DFT results

LAK run on ilmenite-type lithium metaniobate (R-3), +1% isotropic strain within the (11-20) plane finished: theoretical bandgap = 4.6 eV [expt.: unstrained LiNbO3 (R3c): band gap 4.0 eV (approximate value)]
SCAN+rVV10 run on Mg5STe4 (Imm2) finished: atomic volume = 31 Å^3/atom
PET-OMat-S (machine-learned potential) run on GaLaRh (Amm2) finished: atomic volume = 23 Å^3/atom
r2SCAN-L run on InPt3 (Cmmm) finished: density of states N(E) averaged over approximately EF ± 0.2 eV = 0.530 states/eV per atom, Fermi-surface average of vF = 4.307 10⁵ m/s
vdW-DF3-opt2 run on Br2Cl2Cs2Pt (Pmm2) finished: formation enthalpy = -1.5 eV per atom
DFT (PBEsol) run on CoGe2PdSi2 (R-3m) finished: formation enthalpy = -0.3 eV per atom
r2SCAN meta-GGA run on Ta3RhPt2 (P4/mmm) finished: formation enthalpy = -0.6 eV per atom
TM run on Mo3Nb4Ta2W3 (Cm) (remark: doubtful: it includes the strain energy of another functional's geometry) finished: formation enthalpy = -0.1 eV per atom
rev-vdW-DF2 run on Ge4Hf3NbTa4 (Amm2) (remark: doubtful: it includes the strain energy of another functional's geometry) finished: formation enthalpy = -0.5 eV per atom
HSEsol run on AsIn4PSb2 (P3m1) finished: theoretical bandgap = 0.0 eV
rVV10 run on Bi3ScSe6 (R3m) finished: wavenumber of the lowest-lying optical phonon at the Brillouin zone centre (negative if imaginary) = 18.07 cm^-1
HSE06 hybrid DFT run on NbW4Zr (F-43m) finished: theoretical bandgap = 0.0 eV